Calculated properties

## the reaction Ir(cod)(Cp)* → Ir(Cp)* + cod* on Ir(211) precovered with 7.7 O per nm², 1.82 nm² cell, cod: 1,5-cyclooctadiene
harmonic transition-state theory on rev-vdW-DF2 results
remark: this method missed its lab check on clean surfaces' barriers; any barrier to entering the layer is left out; may be too fast, as any rise to the separated fragments isn't counted
log10 of the reactive uptake coefficient at 300 °C, excluding site blocking by the layer: -2.9

## (CH$_3$)$_3$CNH$_2$(ads) → CH$_3$C(CH$_2$)(CH$_3$)NH$_2$(ads) + H(ads) on Mo(110) at a C$_6$H$_6$ precoverage of 1.7 nm⁻², 1.75 nm² cell
harmonic transition-state theory on rev-vdW-DF2 results
remark: this method missed its lab check on clean surfaces' barriers; any barrier to entering the layer is left out; may be too fast, as any rise to the separated fragments isn't counted
log10 of the reactive uptake coefficient at 300 °C, excluding site blocking by the layer: 0.0

## I loss from TiI4* to give TiI3* and I* on the Al-terminated (110) facet of Al3Ti already carrying 17.1 Al adatoms per nm², 1.4 nm² cell
harmonic transition-state theory on rev-vdW-DF2 results
remark: this method missed its lab check on clean surfaces' barriers; the saddle has no imaginary mode on a rigid slab; may be too fast, as any rise to the separated fragments isn't counted
common logarithm of the reaction probability per molecule striking the surface from the gas at 300 °C: 0.0

## reaction NiCp2* → Ni(Cp)* + (Cp)* on Ni/Si-terminated NiSi(111) precovered with 1.3 (Cp) per nm², 1.54 nm² cell
harmonic transition-state theory on rev-vdW-DF2 results
remark: this method missed its lab check on clean surfaces' barriers; any barrier to entering the layer is left out; the saddle is mainly another motion than the bond's breaking; may be too fast, as any rise to the separated fragments isn't counted
log10 of the reactive uptake coefficient at 300 °C, excluding site blocking by the layer: -1.0

## conversion of adsorbed Ru(acac)3 into adsorbed Ru(CH$_3$C(O)CHC(CH$_2$)O)(acac)2 plus adsorbed H on Ru(10$\bar{1}$5) covered beforehand with 4.1 CH$_3$ per nm², 1.69 nm² cell, acac: acetylacetonate
harmonic transition-state theory on rev-vdW-DF2 results
remark: this method missed its lab check on clean surfaces' barriers; any barrier to entering the layer is left out; may be too fast, as any rise to the separated fragments isn't counted
log10 of the reactive uptake coefficient at 300 °C, excluding site blocking by the layer: 0.0

## elementary step SiHCl$_3$* → SiCl$_3$* + H* on the Si termination of NbSi$_2$(10$\bar{1}$2) at 6.5 nm⁻² Br precoverage, 1.53 nm² cell
harmonic transition-state theory on r2SCAN+rVV10//rev-vdW-DF2 results
remark: the same calculation in rev-vdW-DF2 missed its lab check on clean surfaces' barriers; the barrier may be too high, as the path starts above the reactants' lowest state; the surface itself rearranges; the layer rearranges into a higher form than its reference, and a lower one may exist; may be too fast, as any rise to the separated fragments isn't counted
log10 of the reactive uptake coefficient at 300 °C, excluding site blocking by the layer: -13.9

## dissociation of adsorbed SiH$_2$I$_2$ into adsorbed SiHI$_2$ and H on Co/Si-terminated CoSi(100) with 8.5 preadsorbed Cl atoms per nm², 1.17 nm² cell
harmonic transition-state theory on optB88-vdW//rev-vdW-DF2 results
remark: the same calculation in rev-vdW-DF2 missed its lab check on clean surfaces' barriers; the layer rearranges into a higher form than its reference, and a lower one may exist
log10 of the reactive uptake coefficient at 300 °C, excluding site blocking by the layer: -18.8

## H transfer from adsorbed (CH3)2NNH2 to the surface, leaving adsorbed CH3N(CH2)NH2, on Rh(111) already bearing 1.9 MeCp ligands per square nanometer, 1.57 nm² cell
harmonic transition-state theory on rev-vdW-DF2 results
remark: this method missed its lab check on clean surfaces' barriers; any barrier to entering the layer is left out; may be too fast, as any rise to the separated fragments isn't counted
log10 of the reactive uptake coefficient at 300 °C, excluding site blocking by the layer: -0.1